Formula, Symmetry, System, Theory, Remark, Result, experimental value
Sc₂HfP₂, "P4/mbm, tetragonal", "phosphorus-site tellurium, 1 out of 16", SevenNet-0 (machine-learned potential), -, energy of substitution 1.12 eV, -
Ba₄Si₅Ge₃, "R3, rhombohedral", -, DFT-LDA, -, computed band gap 0.00 eV, -
HfSnO₄, "Cmmm, orthorhombic", -, vdW-DF2, -, B0 174 GPa, -
Ta₃MnSe₈, "Imm2, orthorhombic", "selenium-site bismuth (site 4 of 4), 1 out of 16", rVV10, not the ground state, energy of substitution 0.80 eV, -
Sc3Cu2Al, P4/mmm, -, HSE06 hybrid DFT, -, electronic DOS in a window of about ±0.2 eV centered on the Fermi energy 0.478 states/eV per atom, -
As₂Se₃, "Pnma, orthorhombic", -, HSE06 hybrid DFT, -, computed band gap 1.35 eV, "As2Se3 (amorphous): optical gap 1.76 eV (298 K, Tauc gap)"
Ga₃Al₂P₃Sb₂, "R3m, rhombohedral", -, rVV10, -, electronic DOS in a window of about ±0.4 eV centered on the Fermi energy 0.050 states/eV per atom, -
CdHg₅STe₅, "Cm, monoclinic", "neutral tellurium vacancy (site 3 of 5), simulation box of 36 atoms", HSE06 hybrid DFT, -, computed largest energy gap near the Fermi level 0.499 eV; computed highest occupied to lowest unoccupied eigenvalue gap 0.499 eV, -
NdIrInAlGa3, Fmmm, -, DFT (PBEsol), not the ground state, ΔHf -0.58 eV per atom, -
CaMgP₂Se₆, "R3, rhombohedral", "2D sheet, N = 3 layers", HSE06+D3, -, E_vac − E_CBM 3.71 eV, -
SrMgPtGa₂, "Imm2, orthorhombic", "(100) facet, film 6.5 angstroms in thickness", r2SCAN+SOC, -, electronic DOS in a window of about ±0.2 eV centered on the Fermi energy 0.557 states/eV per atom, -
Ga₂NAs, "R3m, rhombohedral", "(11-20) facet, film 7.2 angstroms in thickness", r2SCAN+rVV10, -, computed band gap 0.78 eV, -
HfTi4Te10, P-3m1, "neutral Te vacancy (site 5 of 5), 45-atom cell", r2SCAN+D3(BJ), -, electronic DOS in a window of about ±0.4 eV centered on the Fermi energy 0.514 states/eV per atom, -
TaCu, -, "(101) film, about 10 Å thick ({221} on the underlying cubic axes)", MS-B86bl, -, electronic DOS in a window of about ±0.2 eV centered on the Fermi energy 0.780 states/eV per atom, -
Ru₂CoNi, "P-6m2, hexagonal", -, PET-OMat-S (machine-learned potential), without LO-TO splitting, highest Γ-point phonon frequency 273 cm-1, -
Sr₂Rh₄Sn₃Sb, "C222, orthorhombic", "tin-site lead (5-fold site), 1 out of 9", r2SCAN meta-GGA, -, electronic DOS in a window of about ±0.4 eV centered on the Fermi energy 0.531 states/eV per atom, -